r2SCAN predicts that an O atom (bonded to 1 In and 2 Ga; 3.85 Å from the defect) at an O vacancy (charge +2; the missing O was bonded to 1 In and 2 Ga; nearest metals Ga at 1.7 Å, Ga at 2.0 Å, In at 2.5 Å, Ga at 3.0 Å and Ga at 3.0 Å) in amorphous In-Ga oxide (In:Ga = 1:2) (remark: such values missed their lab check; a learned potential made the glass) has a ¹⁷O NMR quadrupolar coupling parameter C_Q of 5.42 MHz and an EFG tensor asymmetry of 0.74.
HSE06 on r2SCAN geometries predicts that an O atom (bonded to 1 In and 2 Ga; 3.80 Å from the defect) at an O vacancy (charge +2; the missing O was bonded to 1 In and 2 Ga; nearest metals Ga at 2.2 Å, In at 2.3 Å, Ga at 2.7 Å, Ga at 2.9 Å and Ga at 3.3 Å) in amorphous indium gallium oxide with an atomic In:Ga ratio of 1:5 (remark: such values missed their lab check; a learned potential made the glass) has a ¹⁷O NMR quadrupolar coupling parameter C_Q of 6.58 MHz.
HSE06 on r2SCAN geometries gives an O atom (bonded to 1 In, 2 Ga and 1 Zn; 3.85 Å from the defect) at an O vacancy holding one H (charge +1; as H on metal; the missing O was bonded to 1 In, 1 Ga and 1 Zn; nearest metals Ga at 2.1 Å, Zn at 2.1 Å, In at 2.7 Å, Ga at 2.7 Å and Zn at 3.1 Å) in amorphous mixed oxide of indium, gallium and zinc in the atomic proportions 1:4:1 (remark: such values missed their lab check; a learned potential made the glass) a ¹⁷O NMR quadrupolar coupling parameter C_Q of 2.75 MHz.
HSE06 on r2SCAN geometries gives an O atom (bonded to 2 In and 2 Ga at 1.87 to 2.33 Å) in amorphous indium gallium oxide with an atomic In:Ga ratio of 2:1 (quenched, defect-free, sample ID 4) (remark: such values missed their lab check; a learned potential made the glass) a ¹⁷O NMR quadrupolar coupling parameter C_Q of -2.65 MHz.